Simulation summary

According to EAM (force field), intermetallic MoPt5 (space group No. 189) (remark: without LO-TO splitting) has a maximum zone-center phonon frequency (no LO-TO splitting) of 170 cm^-1.